Computed values

chalcopyrite CuBSe2 [I-42d] (-3% uniaxial strain along [110]) was studied in RS-DDH, where its computed minimum direct band gap equals 2.381 eV.
orthorhombic Sc$_{2}$Cu$_{3}$RhSi$_{4}$ [C222] was studied in HSE06 hybrid DFT, where its formation energy per atom equals -0.67 eV/atom.
tetragonal Sc$_{2}$VZnN [P4/mmm] was studied in r2SCAN meta-GGA, where its DOS near E$_{F}$ (about ±0.2 eV) equals 0.424 states/eV per atom, its spin polarisation in the vicinity of the Fermi level equals -24.11 %, its largest on-site spin moment equals 1.433 μ_B, its direction-averaged Drude plasma frequency equals 2.462 eV, its intraband plasma energy for polarisation parallel to the basal plane equals 2.156 eV and its ħω_p,c equals 2.980 eV.
Within SCAN0, trigonal W$_{2}$Mo$_{2}$S$_{7}$Se [P3m1] (+1.5% biaxial strain in the (0001) plane, other dimensions held) is found to have a computed energy gap of 1.70 eV.
Within r2SCAN+D4, tetragonal Li$_{2}$TlGaS$_{4}$ [I-4] (remark: doubtful: it includes the strain energy of another functional's geometry) is found to have a formation energy per atom of -1.04 eV/atom.
tetragonal Ru$_{2}$Cu [I4/mmm] was studied in r2SCAN+SOC, where its DOS near E$_{F}$ (about ±0.2 eV) equals 0.710 states/eV per atom and its avg. Fermi velocity v$_{F}$ equals 5.119 10⁵ m/s.
tetragonal La$_{3}$O$_{4}$Cl [P4/mmm] was studied in r2SCAN meta-GGA, where its atomic volume equals 19.5 Å³ per atom.
Within DFT (PBEsol), Rb5AuO2Te [P4/mmm] (remark: doubtful) is found to have a directionally averaged hole effective mass (harmonic mean) of 1.949 m_e.